First-principles data

When the (101̄0) surface plane of Cs₂BiF₆ (P3̄m1) (t_film = 11.2 Å) is calculated with DFT-r2SCAN (remark: doubtful: the average over energy may be far from the value at the Fermi level itself, and can even change the other way), the DOS near EF (about ±0.2 eV) is 0.561 states/eV per atom.
We ran DFT-r2SCAN on the (110) surface plane of TiNb₂Mo₃ (Amm2) (t_film = 7.8 Å) and found that its DOS near EF (about ±0.2 eV) is 1.136 states/eV per atom.
We ran mTASK on the As_Se defect (site 3 of 10) in a sheet of Hf₂Sn₂PtSe₁₀ (doped with 10% arsenic) and found that its work function is 5.68 eV.
When the In_Zn defect (next to 2 Cu, 4 Ir and 6 Zn) in Ir₂CuZn₅ (I4/mmm) (1/20 substitution) is calculated with WC, the DOS near EF (about ±0.4 eV) is 0.372 states/eV per atom.